DFT results

N diffusion along the Σ13 (31-40)[0001] symmetric tilt grain boundary in hcp Ru | r2SCAN (remark: this method missed its lab check) | segregation energy from the energetically most favorable site in bulk ruthenium (negative if exothermic): -1.52 eV